DFT results

[r2SCAN meta-GGA] CrRh4ZnGa2 (space group P4/mmm): log moment slope with log volume = 0.95, hydrostatic bulk modulus = 208 GPa